Simulation summary

crystal & symmetry & system & method & remark & result \\
\hline
trigonal NiTeSe & P3m1 & - & PBE+D3(BJ) & - & electronic DOS in a window of about ±0.2 eV centered on the Fermi energy 0.478 states/eV per atom; average Fermi velocity 5.611 10⁵ m/s \\
trigonal Pt2Se3Te & P3m1 & - & DFT (LDA) & - & electronic DOS in a window of about ±0.2 eV centered on the Fermi energy 0.322 states/eV per atom \\
Ta2NbN3 & Amm2 & - & r2SCAN+rVV10+SOC & doubtful & electronic DOS in a window of about ±0.2 eV centered on the Fermi energy 0.026 states/eV per atom \\
TlAlAs2 & P4/mmm & at 3 GPa & revPBE & doubtful & electronic DOS in a window of about ±0.2 eV centered on the Fermi energy 0.387 states/eV per atom \\